Simulation summary

* SnGe$_{2}$Te$_{3}$ [Cm, No. 8]: PET-OMat-S (machine-learned potential) frequency of the lowest Γ-point optical mode (negative values denote imaginary frequencies) 61.27 cm-1
* RbNaZn$_{2}$Sb$_{2}$ [P$\bar{3}$m1, No. 164], using the RbNaZn$_{2}$As$_{2}$ cell parameters: HSE06 hybrid DFT computed band gap 0.91 eV
* Ag$_{2}$AsGaO$_{4}$ [P$\bar{3}$m1, No. 164]: HSE06 hybrid DFT computed band gap 1.31 eV
* CaTiO3 [R-3]: DFT (PBEsol) frequency of the lowest Γ-point optical mode (negative values denote imaginary frequencies) 186.6 cm-1, orientationally averaged electronic relative permittivity ε$_{r}$,∞ 4.744, mean long-wavelength refractive index 2.178, extraordinary minus ordinary refractive index -0.241 [measured: CaTiO3 (perovskite, Pnma): electronic permittivity = 6.3, refractive index = 2.38 (at 589 nm, mean index), size of the birefringence = 0.017 (at 589 nm)]